Task: estimate the RPBE-D3//r2SCAN+rVV10 result for atomic O adsorbed on fluorinated α-Al2O3(0001), with 15.3 bridging F per nm² (areal density of adsorbates: 0.73 nm⁻²) (remark: not checked against measurements; at best metastable, as a reacted form is lower in r2SCAN+rVV10).
Answer: adsorption energy, negative when adsorption is favourable -0.07 eV and ΔE_ads relative to ½ O₂(g) 2.82 eV

Q: What does rev-vdW-DF2 give for [CH3][N]1[SiH]2[N]([CH3])[C]12[CH3] adsorbed on Ir(111) (remark: this method missed its lab check; a pose with a barely broken bond is lower; some starts fell apart, so it may be short-lived)?
A: The surface binding energy of the adsorbate, Eb (negative if bound) is -3.98 eV and the ΔE_form (ref. CH₄(g), NH₃(g), SiH₄(g), H₂(g)) is 1.39 eV.

Task: estimate the rev-vdW-DF2//r2SCAN+rVV10 result for bis(N,N'-diisopropylacetamidinato)iron adsorbed on α-cristobalite SiO2(101) with 4.9 single silanols per nm² (not dissociated, surface concentration 0.61E14 cm-2) (remark: the same calculation in r2SCAN+rVV10 missed its lab check).
Answer: adsorption energy, negative when adsorption is favourable -1.00 eV

Q: What does rev-vdW-DF2//r2SCAN+rVV10 give for benzotriazole adsorbed on Si(111), with one H on each top Si atom (not dissociated, surface concentration 0.87E14 cm-2) (remark: not checked against measurements)?
A: The adsorption energy, negative when adsorption is favourable is -0.43 eV.

Task: estimate the rev-vdW-DF2 result for SiI₃OH adsorbed on the Si-terminated Mo₃Si(110) surface (remark: this method missed its lab check).
Answer: surface binding energy of the adsorbate, Eb (negative if bound) -2.35 eV and ΔE_form (ref. H₂O(g), SiH₄(g), HI(g), H₂(g)) -5.16 eV

Q: What does ωB97M-V//r2SCAN+rVV10 give for adsorbed CF₂ on the hydroxylated (001) surface of monoclinic HfO₂, with 7.6 bridging OH groups per nm² (not dissociated, surface concentration 0.95E14 cm-2) (remark: not checked against measurements; at best metastable, as a reacted form is lower in r2SCAN+rVV10)?
A: The adsorption energy, negative when adsorption is favourable is -1.32 eV.

Task: estimate the ωB97M-V//r2SCAN+rVV10 result for acetic acid adsorbed on bare anatase TiO2(101) (coverage 0.86 per nm², intact).
Answer: adsorption energy, negative when adsorption is favourable -1.32 eV

Task: estimate the CCSD(T)-corrected RPA+rSE//r2SCAN+rVV10 result for the HF/β-Si₃N₄(0001) adsorption system with site densities of 6.0 per nm² for NH₂ and 6.0 per nm² for NH (not dissociated, surface concentration 0.67E14 cm-2) (remark: not checked against measurements).
Answer: adsorption energy, negative when adsorption is favourable -0.63 eV

Q: What does optB88-vdW//rev-vdW-DF2 give for SiH₄ on O/Ru(0001) at an O precoverage of 7.9 atoms/nm² (surface cell area 1.02 nm²) (remark: the same calculation in rev-vdW-DF2 missed its lab check on clean surfaces; it may split as it lands)?
A: The surface binding energy of the adsorbate, Eb (negative if bound) is -1.54 eV.

Q: What does vdW-DF2 give for Si(nPr)(OMe)3 adsorbed on TiN(111), with a full layer of O in the places of the next N (coverage 0.68 per nm², intact) (remark: not checked against measurements; an idealized termination; a bond of the surface opens)?
A: The adsorption energy, negative when adsorption is favourable is -2.03 eV.

Task: estimate the rev-vdW-DF2 result for methanol adsorbed on clean Rh(111) (not dissociated, surface concentration 1.01E14 cm-2) (remark: the same calculation in r2SCAN+rVV10 missed its lab check).
Answer: adsorption energy, negative when adsorption is favourable -0.66 eV